Computed values

ωB97X-D3(BJ) predicts that gaseous OsI⁺ (quintet, cation of: osmium monoiodide) has an osmium–iodine distance of 2.404 Å.